Computed values

When C2H4 adsorbate on a clean GaN(10-10) substrate (coverage 1.01 per nm², intact) is calculated with rev-vdW-DF2//r2SCAN+rVV10 (remark: not checked against measurements), the E_ads (negative for stable adsorption) is -1.61 eV.

We ran RPBE//rev-vdW-DF2 on SiH2Cl2 adsorbed on the Ni/Si-terminated (111) surface of NiSi precovered with 1.3 iPr-amd per nm² (1.54 nm² cell, iPr-amd: N,N'-diisopropylacetamidinate) (remark: the same calculation in rev-vdW-DF2 missed its lab check on clean surfaces) and found that its adsorption energy (negative values indicate binding) is 0.31 eV.